First-principles data

formula & symmetry & theory & remark & electron effective mass [electron masses] \\
\hline
Bi$_{3}$AsSe$_{3}$Te$_{3}$ & R3m, #160 & vdW-DF-cx & - & 0.11 \\
AgBO$_{2}$ & C2/m, #12 & r2SCAN meta-GGA & - & 0.69 \\
TiAuGa & F-43m, #216 & r2SCAN meta-GGA & - & 0.81 \\
H$_{2}$Sb$_{2}$ZrO$_{6}$ & P-3m1, #164 & r2SCAN+D3(BJ) & - & 0.70 \\
CaCu$_{2}$SiS$_{4}$ & I-42m, #121 & TASK & doubtful & 0.98 \\
CsNaS & P-6m2 & HSE06 hybrid DFT & - & 0.32 \\
IrPTe & Pca2$_{1}$, #29 & BEEF-vdW & - & 0.76 \\
CuHg$_{2}$AlS$_{4}$ & I-4, #82 & HSE06 hybrid DFT & - & 0.16 \\
CsRbAs$_{2}$F$_{8}$ & C2, #5 & MS0 & - & 1.56 \\
Cu2InAlSeS3 & P1 & HSE06 hybrid DFT & - & 0.20 \\
NaLi$_{5}$TePo$_{2}$ & Imm2, #44 & optB86b-vdW & - & 0.19 \\
K$_{2}$TiTeO$_{6}$ & Fm-3m, #225 & r2SCAN meta-GGA & - & 0.44 \\
NaInSeTe & I2$_{1}$2$_{1}$2$_{1}$, #24 & r2SCAN meta-GGA & - & 0.23 \\
AgIn$_{2}$AsS$_{2}$ & I-4m2, #119 & r2SCAN+rVV10 & doubtful: the gap is so narrow that the bands may be inverted & 0.05 \\
ZnCdAl$_{3}$GaO$_{8}$ & P-1, #2 & r2SCAN+D3(BJ) & - & 0.31 \\
Al$_{4}$BAs$_{5}$ & R3m, #160 & DFT-LDA & - & 0.12 \\